DFT results

1. SnZn2SeTe2 (P3m1, no. 156): GGA-PBEsol heat of formation -0.28 eV per atom
2. ordered Na0.25Li0.75O (P1, no. 1), P1 atomic arrangement: LDA (remark: doubtful: it includes the strain energy of another functional's geometry) heat of formation -1.49 eV per atom
3. CoFeAl (I4mm): GGA-PBEsol heat of formation -0.29 eV per atom
4. C16H12Te2 (P2_1, no. 4): rVV10 heat of formation 0.00 eV per atom
5. C36H30Te6 (P-1, no. 2): r²SCAN (remark: doubtful: it includes the strain energy of another functional's geometry) heat of formation 0.07 eV per atom
6. YCr3Ni2 (P6/mmm): RPA@PBEsol (remark: doubtful: it includes the strain energy of another functional's geometry) heat of formation 0.12 eV per atom
7. Zn8S6TeSe (Pm, no. 6): GGA-PBEsol heat of formation -0.71 eV per atom
8. CsUAuTe3 (Cmcm, no. 63): r²SCAN heat of formation -1.01 eV per atom